formula & case & functional & r(Ga–C) of the scissile bond [angstrom] & gallium-carbon bond order from Mayer analysis for the bond that the reaction breaks & r(H–O) of the scissile bond [angstrom] & hydrogen-oxygen bond order from Mayer analysis for the bond that the reaction breaks & Ga–O separation for the bond created by the reaction [angstrom] & Ga-O MBO (bond formed on reaction) \\
\hline
gas-phase adduct of Ga(CH$_{3}$O)$_{2}$(CH$_{3}$) with CH$_{3}$OH preceding protonolysis to Ga(CH$_{3}$O)$_{3}$ and CH$_{4}$ & singlet & ωB97X-D3(BJ) & 1.95 & 1.09 & 0.98 & 0.91 & 2.11 & 0.38 \\